Task: estimate the r2SCAN meta-GGA result for PrYO2 [R-3m] (remark: doubtful: the cell isn't fully relaxed).
Answer: computed bandgap energy 0.0 eV

Q: What does HSE06 hybrid DFT give for TaRuCo [P63/mmc] (-3% uniaxial strain along [0001])?
A: The computed bandgap energy is 0.0 eV.

Task: estimate the DFT (PBEsol) result for Sc6Li2CdGa3 [Immm].
Answer: computed bandgap energy 0.0 eV

Task: estimate the mBEEF result for Ir4As4TeSe3 [R3].
Answer: computed bandgap energy 1.3 eV

Task: estimate the vdW-DF-cx result for Zr2TiSSe5 [Cm] (at 0.5 GPa).
Answer: computed bandgap energy 0.0 eV

Task: estimate the HSE06 hybrid DFT result for TaGa2 [P4/mmm].
Answer: computed bandgap energy 0.0 eV

Q: What does DFT-LDA give for half-Heusler HfPtGe [F-43m] (+2.4% biaxial strain in the (111) plane, other dimensions held)?
A: The computed bandgap energy is 0.6 eV.

Q: What does HSE06 hybrid DFT give for CaPbS2 [R-3m]?
A: The computed bandgap energy is 2.4 eV.